Computed values

4H-SiC (P63mc, No. 186), defect pair of an interstitial O atom and a N atom occupying a C lattice site, 4H polytype, charge 0, spin 1/2, on the quasi-cubic site of C, about Cs symmetry, nucleus: C with 4 Si at 1.88 to 1.90 Å, 3.57 Å from the atom with the most spin / DD-PBE0 on HSE06 geometries (remark: this charge is never the stable one) / ¹³C Fermi contact term a: 21.9 MHz / dipolar part of the ¹³C hyperfine interaction, (A∥ − A_iso)/2: 0.14 MHz / Voronoi spin population of the atom: 0.004 electrons
diamond (C), substitutional Mg, charge +1, spin 3/2, about Td symmetry, nucleus: C with 4 C at 1.52 to 1.54 Å, 3.69 Å from the atom with the most spin, mean of 12 alike / r2SCAN on HSE06 geometries (remark: in a test radical the isotropic part was over 25% off the all-electron value) / ¹³C Fermi contact term a: 2.09 MHz / dipolar part of the ¹³C hyperfine interaction, (A∥ − A_iso)/2: 0.63 MHz
β-Si3N4, defect pair of a C atom occupying a Si lattice site and a C atom occupying a Si lattice site, charge -1, spin 1/2, about C1 symmetry, nucleus: C with 3 N at 1.45 to 1.47 Å, part of the defect and with the most spin / HSE06 hybrid DFT (remark: this charge is never the stable one) / ¹³C Fermi contact term a: 257 MHz / dipolar part of the ¹³C hyperfine interaction, (A∥ − A_iso)/2: 73.8 MHz / Voronoi spin population of the atom: 0.649 electrons / s-orbital spin population in the atom's PAW sphere: 0.048 electrons / l = 1 component of the spin population in the atom's PAW sphere: 0.385 electrons
Si, defect pair of an interstitial H atom and an interstitial C atom, charge 0, spin 1/2, about C1 symmetry, nucleus: C with 1 H at 1.10 Å and 3 Si at 1.84 to 1.91 Å, part of the defect, 1.84 Å from the atom with the most spin / DD-PBE0 on HSE06 geometries (remark: rough, as it's sensitive to the k-mesh) / ¹³C Fermi contact term a: 5.31 MHz / dipolar part of the ¹³C hyperfine interaction, (A∥ − A_iso)/2: 1.89 MHz
β-Ga2O3, defect pair of a N atom occupying an O lattice site and a C atom occupying an O lattice site, charge 0, spin 1/2, on the O site with 3 Ga at a mean 1.87 Å and the O site with 3 Ga at a mean 1.87 Å, about Cs symmetry, nucleus: C with 1 N at 1.43 Å and 3 Ga at 2.01 to 2.06 Å, part of the defect and with the most spin / DD-PBE0 on HSE06 geometries (remark: this charge is never the stable one) / ¹³C Fermi contact term a: 40.6 MHz / dipolar part of the ¹³C hyperfine interaction, (A∥ − A_iso)/2: 49.0 MHz / Voronoi spin population of the atom: 0.502 electrons
wurtzite AlN (P63mc), C on Al's site, charge -2, spin 1/2, about Cs symmetry, nucleus: C with 2 N at 1.53 Å and 2 Al at 2.13 Å, part of the defect and with the most spin / r2SCAN on HSE06 geometries (remark: this charge is never the stable one; in a test radical the isotropic part was over 25% off the all-electron value) / ¹³C Fermi contact term a: 324 MHz / dipolar part of the ¹³C hyperfine interaction, (A∥ − A_iso)/2: 75.1 MHz
zinc-blende Si0.5Ge0.5, defect pair of a Si monovacancy and a C atom occupying a Si lattice site, an ordered alloy, charge -1, spin 1/2, about Cs symmetry, nucleus: C with 4 Ge at 2.07 to 2.09 Å, part of the defect, 4.51 Å from the atom with the most spin / DD-PBE0 on HSE06 geometries (remark: the ground state is unsure; may be spin-contaminated; rough, as it's sensitive to the k-mesh) / ¹³C Fermi contact term a: -9.09 MHz / dipolar part of the ¹³C hyperfine interaction, (A∥ − A_iso)/2: -0.78 MHz
alpha-quartz SiO2, defect pair of a N atom occupying an O lattice site and a C atom occupying a Si lattice site, charge 0, spin 1/2, about C1 symmetry, nucleus: C with 3 O at 1.39 Å and 1 N at 1.43 Å, part of the defect, 1.43 Å from the atom with the most spin / DD-PBE0 on HSE06 geometries / ¹³C Fermi contact term a: -33.1 MHz / dipolar part of the ¹³C hyperfine interaction, (A∥ − A_iso)/2: 2.12 MHz / Voronoi spin population of the atom: -0.009 electrons